PBEsol predicts that Ba2SnOS3 (Immm, No. 71) has a lowest zone-center optical phonon frequency (negative if imaginary) of -65.62 cm^-1.

PBEsol gives CaPdO3 (P6322, No. 182) a lowest zone-center optical phonon frequency (negative if imaginary) of 103.3 cm^-1, a direction-averaged optical dielectric constant of 5.497, an average lattice thermal conductivity at 300 K of 18.93 W/m-K, a basal-plane (⊥ c) lattice thermal conductivity at T = 300 K of 5.949 W/m-K, a lattice thermal conductivity κ_L along c at 300 K of 44.88 W/m-K and an average κ_L at 300 K (isotopically pure) of 19.47 W/m-K.

HSE06 gives Ti3Sb (Pm-3n) a lowest zone-center optical phonon frequency (negative if imaginary) of 87.95 cm^-1.

PET-OMat-S (machine-learned potential) gives TaCoCu4 (F-43m, No. 216) (with the lattice vectors of TaIrCu4) a lowest zone-center optical phonon frequency (negative if imaginary) of 76.10 cm^-1.

HSE06 predicts that KSeO2Br (P21/m) has a lowest zone-center optical phonon frequency (negative if imaginary) of 27.30 cm^-1.

r2SCAN predicts that ScGaAl2N4 (Cmmm, No. 65) has a lowest zone-center optical phonon frequency (negative if imaginary) of 183.6 cm^-1.

As measured, Al0.5Ga0.5As (alloy, F-43m) has a thermal conductivity of 11 W/(m K) (alloy). r2SCAN gives CuPt-ordered GaAlAs2 (R3m) a lowest zone-center optical phonon frequency (negative if imaginary) of 70.81 cm^-1, an average lattice thermal conductivity at 300 K of 42.90 W/m-K, a basal-plane (⊥ c) lattice thermal conductivity at T = 300 K of 45.07 W/m-K, a lattice thermal conductivity κ_L along c at 300 K of 38.58 W/m-K and an average κ_L at 300 K (isotopically pure) of 43.73 W/m-K.

vdW-DF-C09 gives Rb2LiBi (Cmcm, No. 63) ((001) biaxial strain, ε = +2%) a lowest zone-center optical phonon frequency (negative if imaginary) of 41.39 cm^-1.

PET-OMat-S (machine-learned potential) predicts that Ca2ZnGa (Fm-3m) (on the lattice of Ca2AuGa) has a lowest zone-center optical phonon frequency (negative if imaginary) of 69.84 cm^-1.

PBEsol predicts that Heusler TiCo2Si has a lowest zone-center optical phonon frequency (negative if imaginary) of 225.0 cm^-1.

PBEsol predicts that CaPdZnGe (R3m, No. 160) has a lowest zone-center optical phonon frequency (negative if imaginary) of 69.62 cm^-1, a basal-plane resistivity due to electron-phonon scattering at 300 K of 32.36 micro-ohm cm, a c-axis electron-phonon resistivity at 300 K of 57.93 micro-ohm cm, a λ of 0.756 and an electron mean free path at 300 K of 4.033 nm.

HSE06 gives Sr2CoCu (R3m, No. 160) (remark: doubtful) a lowest zone-center optical phonon frequency (negative if imaginary) of 64.29 cm^-1.

r2SCAN gives In6AlAs6Sb (R3m, No. 160) a lowest zone-center optical phonon frequency (negative if imaginary) of 24.88 cm^-1, an average lattice thermal conductivity at 300 K of 13.29 W/m-K, a basal-plane (⊥ c) lattice thermal conductivity at T = 300 K of 14.60 W/m-K, a lattice thermal conductivity κ_L along c at 300 K of 10.68 W/m-K and an average κ_L at 300 K (isotopically pure) of 13.32 W/m-K.

In experiments on Ba3GeO5 (tetragonal), the refractive index is 1.91 (at 589 nm, greatest principal value). PBEsol predicts that Ba3GeO5 (P-43m, No. 215) has a lowest zone-center optical phonon frequency (negative if imaginary) of 52.29 cm^-1, a direction-averaged optical dielectric constant of 3.746, a long-wavelength refractive index n_∞ averaged over polarisation directions of 1.935 and a birefringence n_∥ − n_⊥ relative to the optic axis of 0.000.

r2SCAN gives Ag2AlF5 (Immm, No. 71) a lowest zone-center optical phonon frequency (negative if imaginary) of 79.04 cm^-1, a direction-averaged optical dielectric constant of 2.637 and a long-wavelength refractive index n_∞ averaged over polarisation directions of 1.624.

PBEsol predicts that PtPdGe4 (P4/mmm, No. 123) has a lowest zone-center optical phonon frequency (negative if imaginary) of 59.98 cm^-1.

SevenNet-0 (machine-learned potential) predicts that LiSn2Cl5 (P1, No. 1) has a lowest zone-center optical phonon frequency (negative if imaginary) of 41.47 cm^-1.

PBEsol gives ZrCuZn2 (F-43m, No. 216) a lowest zone-center optical phonon frequency (negative if imaginary) of 145.6 cm^-1, a λ of 0.422 and an electron mean free path at 300 K of 6.339 nm.

PET-OMat-S (machine-learned potential) predicts that Sn3ZnSe4 (Amm2, No. 38) (with the lattice vectors of Cd3ZnSe4) has a lowest zone-center optical phonon frequency (negative if imaginary) of -43.65 cm^-1.

PET-OMAD-S (machine-learned potential) gives TiMo2TaSi4 (Pmm2, No. 25) (+3% [010] uniaxial strain) a lowest zone-center optical phonon frequency (negative if imaginary) of 111.7 cm^-1.

MACE-MPA-0 (machine-learned potential) predicts that Pb4Cd2S3Se3 (C2/m, No. 12) has a lowest zone-center optical phonon frequency (negative if imaginary) of -43.82 cm^-1.

HSE06 gives HgZnSeS (Cc, No. 9) (+2.4% [010] uniaxial strain) a lowest zone-center optical phonon frequency (negative if imaginary) of 36.94 cm^-1.

r2SCAN gives Ba2AuCu (R3m, No. 160) (+2.4% strain along the [1-100] axis, no transverse cell relaxation) a lowest zone-center optical phonon frequency (negative if imaginary) of 43.99 cm^-1.

r2SCAN predicts that Cd2ZnTe3 (P3m1, No. 156) has a lowest zone-center optical phonon frequency (negative if imaginary) of 27.34 cm^-1.